Computed values

B2MoO6Sc in R-3 was studied in HSE06, where its calculated minimum direct energy gap equals 3.68 eV, its calculated E_g^SOC equals 3.62 eV, its theoretical density equals 4.29 g cm⁻³ and its formation energy with respect to competing phases equals 6 meV per atom.
O5Tm2Zr in C2/m was studied in r2SCAN0 (remark: 4f levels left out), where its calculated minimum direct energy gap equals 6.88 eV.
ReS2Se2Tc in P-1 was studied in HSE06, where its calculated minimum direct energy gap equals 0.79 eV.
Within HSE06+D3, B2O3NH3 in P21 is found to have a calculated minimum direct energy gap of 6.98 eV, a theoretical density of 1.80 g cm⁻³ and a formation energy with respect to competing phases of 89 meV per atom.
Within HSE06, GeH3K in Pnma is found to have a calculated minimum direct energy gap of 3.74 eV.
Within HSE06, marcasite LiO2 in Pnnm is found to have a calculated minimum direct energy gap of 2.41 eV, a theoretical density of 2.29 g cm⁻³ and a formation energy with respect to competing phases of 64 meV per atom.
C8H10BN in P21 was studied in HSE06, where its calculated minimum direct energy gap equals 2.14 eV.
LiI in P4/nmm was studied in HSE06, where its calculated minimum direct energy gap equals 5.14 eV. Experimentally, LiI (Fm-3m) has a band gap of 5.9 eV.
PON in I212121 was studied in HSE06, where its calculated minimum direct energy gap equals 7.22 eV and its theoretical density equals 2.67 g cm⁻³.
Within HSE06, HgMg3S8 in R-3 is found to have a calculated minimum direct energy gap of 2.94 eV.
In3Te5Tl in R32 was studied in HSE06, where its calculated minimum direct energy gap equals 1.52 eV and its calculated E_g^SOC equals 1.33 eV.
Within HSE06, O2Sc2Te in C2/c is found to have a calculated minimum direct energy gap of 2.29 eV.
LiNbO3-type FeInO3 in R3c was studied in r2SCAN+U, where its calculated minimum direct energy gap equals 2.76 eV.
AgCdO4V in Pnma was studied in HSE06, where its calculated minimum direct energy gap equals 3.63 eV.
Be2NO3P in P21/m was studied in HSE06, where its calculated minimum direct energy gap equals 6.75 eV.
Within HSEsol, OsGaAl in P3112 is found to have a calculated minimum direct energy gap of 1.18 eV, a calculated E_g^SOC of 0.81 eV, a theoretical density of 11.66 g cm⁻³ and a formation energy with respect to competing phases of 18 meV per atom.
Within r2SCANh, Al5Ga2P5S3 in Cmc21 is found to have a calculated minimum direct energy gap of 3.15 eV and a theoretical density of 2.76 g cm⁻³.
K3Pb5ThF17 in P1 was studied in HSE06, where its calculated minimum direct energy gap equals 5.63 eV.
Ba2Te7O16 in Cm was studied in HSE06, where its calculated minimum direct energy gap equals 4.20 eV and its calculated E_g^SOC equals 4.08 eV.
Within HSE06, Be15O16Pb in P3 is found to have a calculated minimum direct energy gap of 5.22 eV.
Ir2MgSe4 in Fd-3m was studied in HSE06, where its calculated minimum direct energy gap equals 1.91 eV.
Bi2CCa6 in Fm-3m was studied in r2SCANh, where its calculated minimum direct energy gap equals 1.35 eV, its theoretical density equals 4.30 g cm⁻³ and its formation energy with respect to competing phases equals 12 meV per atom.
BH2NO in P-1 was studied in HSE06+D3, where its calculated minimum direct energy gap equals 6.33 eV, its theoretical density equals 1.71 g cm⁻³ and its formation energy with respect to competing phases equals 67 meV per atom.
Cs2PdTe in Cmcm was studied in HSE06, where its calculated minimum direct energy gap equals 2.06 eV, its calculated E_g^SOC equals 2.03 eV, its theoretical density equals 5.17 g cm⁻³ and its formation energy with respect to competing phases equals 19 meV per atom.